Simulation summary

cubic Ir (Fm-3m), randomly distributed O interstitials, defect-to-lattice-site ratio 5.8:100, frozen ions, orientationally averaged
functional: PBEsol + Kubo-Greenwood
remark: not checked against measurements
residual resistivity: 28.5 μΩ cm
residual resistivity per defect concentration: 4.9 μΩ cm per % of sites

the gas-phase protolysis WOCl4 + HI → WOCl3I + HCl
functional: transition-state theory with Eckart tunneling on ωB97M-V//ωB97X-D3(BJ)
remark: this method missed its lab check on rates
log10 of the reaction probability per collision (100 °C, high-pressure limit): -11.5
log10 of the reaction probability per collision (200 °C, high-pressure limit): -9.9
log10 of the reaction probability per collision (300 °C, high-pressure limit): -8.8
log10 of the reaction probability per collision (400 °C, high-pressure limit): -8.0

the first transition state in the aqueous cleavage of the Si-O bond of Si(OSiH3)2F-OSiH3 (a cluster model of SiO2) by acid hydrolysis with H3O⁺, 3 further explicit waters, etchant at 1 mol/L, associative path; at this point: Si-O forms
functional: B3LYP-D4/C-PCM
Si-O distance (bond to the leaving group): 1.621 Å
magnitude of the imaginary frequency: 97 cm-1
Si-O distance (forming bond): 2.264 Å
angle between the forming bond and the bond to the leaving group: 80 degrees

O2 interstitial in amorphous In-Ga oxide with a cation ratio of In:Ga = 2:1, at a site beside a void where it rests at charge 0 as a triplet O2 molecule, with O bonded to In at 2.40 Å, and O bonded to In at 2.63 Å, Fermi level at the conduction band minimum, against O2 gas
functional: r²SCAN
remark: a learned potential made the glass; not checked against measurements, and a related check on crystals missed; without dispersion; one site in one model
formation energy (charge 0): 1.02 eV
formation energy (charge -1): 0.03 eV
formation energy (charge -2): -0.18 eV

amorphous InGaZnO_x (In/Ga/Zn molar ratio 2/1/1), O atom (bonded to 3 In and 1 Zn; to 2 In and 1 Zn without the defect; 3.70 Å from the defect) at an O vacancy (charge +2; the missing O was bonded to 1 In, 1 Ga and 1 Zn; nearest metals Ga at 2.1 Å, Zn at 2.1 Å, In at 2.3 Å, In at 3.7 Å and In at 3.8 Å)
functional: LAK on r²SCAN geometries
remark: such values missed their lab check; a learned potential made the glass
quadrupole coupling C_Q of ¹⁷O: 4.65 MHz

dissociation of adsorbed CH2C(C)CH into adsorbed CH2CC and CH on the Si-terminated (112) surface of tetragonal MoSi2
functional: RPBE//rev-vdW-DF2
remark: not checked against measurements; the surface itself rearranges
reaction energy (each species adsorbed separately): 0.44 eV

a-SiO2 with OH coverage of 4.1 nm⁻², N atom (in H8NSi3; bonded to 3 Si) of the adsorbed product of the step O-H* + SiH3(NSi2H6) → O-SiH2(NSi2H6)* + H2, 0.69 nm⁻² coverage
functional: HSE06 ΔSCF on r²SCAN+rVV10 geometries
remark: not checked against measurements; one small patch, and a learned potential made the glass; the surface is metastable, as it has a lower form; the product may have lower forms
core-level N 1s binding-energy shift (relative to N bonded to 3 Si in gaseous SiH3(NSi2H6)): -0.25 eV

MgF2 surface with (110) orientation, ligand transfer F* + Hacac → acac* + HF, which hands acac to a top Mg atom (originally bonded to 5 F), 1.58 nm^2 surface supercell
functional: rev-vdW-DF2//r²SCAN+rVV10
remark: r2SCAN+rVV10 missed its lab check on barriers; a lower path may exist; no saddle was found; the product has a lower form
activation barrier (from the adsorbed state): 2.25 eV